Simulation summary

## In atom dissolved interstitially in amorphous Ni55W45, relaxed from the largest voids, mean over sites
PBEsol on r2SCAN geometries results
remark: not checked against measurements; a learned potential made the glass; other atoms move most in some hops; some hops end in hardly any well
solution energy at the saddle point of the lowest-barrier hop, relative to bulk In: 2.94 eV